peracetic acid-mediated oxidation of the Ge–H bond of Ge(SiH₃)F₂-H (a molecular model of SiGe) in water, 3 additional explicit water molecules, 1 M etchant, stepwise oxidation / ωB97M-V/C-PCM//B3LYP-D4 (remark: this method missed its lab check; in ωB97M-V/SMD it lies below a neighboring minimum, so is no barrier from that side) / G(TS1) − G(separated reactants) for Ge–O bond formation with H transfer at 25 °C 32.9 kJ/mol
Hf2PbC (space group P63/mmc) / r²SCAN with spin–orbit coupling (remark: not checked against measurements) / electron-phonon coupling parameter 0.420 / λ_tr (∥ a) 0.449 / transport EPC constant λ_tr (c axis) 0.457 / Allen-Dynes logarithmic average phonon frequency 15.2 meV
a-In–Ga–Zn–O with cation ratio In:Ga:Zn = 2:2:1, In atom (bonded to 6 O at 2.17 to 2.22 Å), pristine, quenched model 7 / r2SCAN (remark: such values missed their lab check, which had only other elements; a learned potential made the glass) / QCC C_Q for In-115 -56 MHz / quadrupole asymmetry parameter η 0.85
T-phase (P4mm) BaTiO₃ (001) layer between two grounded Pd (001) contacts, 17 cation planes thick, ending in BaO, fcc Pd strained to fit the film, abrupt single-domain model / r²SCAN+rVV10 (remark: the same calculation in HSE06 missed its lab check) / electron barrier height for polarization directed away from the interface 1.24 eV / electron SBH at the interface on the head side of the polarization vector 0.94 eV / p-type Schottky barrier with polarisation pointing away from the interface 0.98 eV / hole barrier height for polarization directed toward the interface 1.28 eV
aqueous cleavage of the Ti-N bond of Ti(OH)3-NH2 (a cluster model of the oxidised surface of a nitride of Ti) by HO2⁻ (keeping its O-O bond), 3 additional explicit water molecules, 1 M etchant, pathway in which the metal first binds the incoming group / r²SCAN-D4/SMD//B3LYP-D4 (remark: this method missed its lab check; the metal has fewer neighbors than in many solids, so may react far more easily than its film; the metal may hold too few waters; ωB97M-V's barriers on metals are below measured ones) / effective activation Gibbs energy at 25 °C (maximum rise above the lowest preceding minimum, reactants included) 35.5 kJ/mol / log10 of the reaction rate per bond in 1/s from the Eyring equation at 25 °C with 1 M etchant 6.6
reaction of Si(OH)₃(OCH₃) with HF in water to give CH₃OH and SiF(OH)₃, 1 M undissociated species in pure water, implicit solvent only / ωB97M-V/C-PCM//B3LYP-D4 (remark: checked against only a few measurements) / ΔG_rxn at 25 °C -41.1 kJ/mol
bixbyite In2O3 (space group Ia-3), Al on In's site next to N on O's site, charge +1, on the In site with 6 O at 2.13 to 2.23 Å, atom: Al with 1 N at 1.93 Å and 5 O at 1.94 to 2.01 Å, part of the defect / r2SCAN / ground-state partial charge on aluminum from Bader analysis 2.50 e
gas-phase dissociative electron attachment e⁻ + ZrCl(OMe)2 → Zr(OMe)2⁻ + Cl / PBE0-D3(BJ)//ωB97X-D3(BJ) (remark: not checked against measurements) / thermochemical reaction threshold ΔE(0 K) 4.89 eV
Mo(CO)6 adsorbed on bare anatase TiO2(101), coverage 0.86 per nm², intact / HSE06-D3//r²SCAN+rVV10 (remark: not checked against measurements) / adsorption energy (negative if bound) -0.96 eV
a-In–Ga–Zn–O with cation ratio In:Ga:Zn = 1:3:2, O atom (bonded to 1 In, 1 Ga and 2 Zn at 1.88 to 2.18 Å), pristine, quenched model 5 / HSE06 on r²SCAN geometries (remark: such values missed their lab check; a learned potential made the glass) / ¹⁷O NMR quadrupolar coupling parameter C_Q 2.54 MHz
C–N bond scission of adsorbed CN to C* and N* on Cu(111) / RPBE//rev-vdW-DF2 (remark: not checked against measurements) / reaction energy with each species adsorbed separately 3.64 eV
V_Ga + 3H complex near the amorphous HfO₂/amorphous InGa₃Zn₂O₈ interface, at a depth of 3.0 Å in amorphous InGa₃Zn₂O₈ from interface 1 / HSE06 (remark: one site in one model; includes a wider rearrangement of the stack; this method missed its lab check) / +3/0 trap level above the valence band edge of amorphous InGa₃Zn₂O₈ 1.58 eV
Mo(PF₃) adsorbate on the mixed molybdenum/nitrogen termination of beta-Mo₂N(001) / rev-vdW-DF2 (remark: this method missed its lab check) / E_f (vs. Mo(s), HF(g), PH₃(g), H₂(g)) -0.80 eV
P–Ba pair (neutral atoms, isolated), lowest-energy state found, zero impact parameter, as a function of c.m. collision energy / scalar-relativistic ωB97M-V (remark: not checked against measurements) / r_min at 1 eV 2.001 Å / r_min at 3 eV 1.886 Å / r_min at 10 eV 1.675 Å / r_min at 30 eV 1.430 Å / r_min at 100 eV 1.129 Å / r_min at 300 eV 0.832 Å
polar orthorhombic (Pca21) Hf0.5Zr0.5O2 with Y on 12.5% of the cation sites and Nb on 12.5% of the cation sites, stress-free, one quasi-random Hf12Zr12Y4Nb4O64 cell, uniform polarization reversal through the tetragonal structure / HSE06 on r²SCAN+rVV10 geometries (remark: not checked against measurements) / ferroelectric switching barrier 30.4 meV per formula unit
CoCp(CO)2 adsorbed on Co/Si-terminated CoSi(100) / detailed balance with unit sticking on RPBE//rev-vdW-DF2 (remark: the same calculation in rev-vdW-DF2 missed its lab check on binding energies) / desorption rate constant at 200 °C, log10(k/s⁻¹) 10.5 / desorption rate constant at 300 °C, log10(k/s⁻¹) 11.8 / desorption rate constant at 400 °C, log10(k/s⁻¹) 12.7